Computed values

the gas-phase reaction CrF4 → CrF3 + F by PBE0-D3(BJ) → reactant Cr-F distance to the leaving group 1.699 Å, total WMBO to the leaving ligand 0.83, relaxed force constant of the bond that breaks 509 N/m, net Bader charge on the leaving group in the reactant -0.57 e, unrelaxed electronic dissociation energy 398 kJ/mol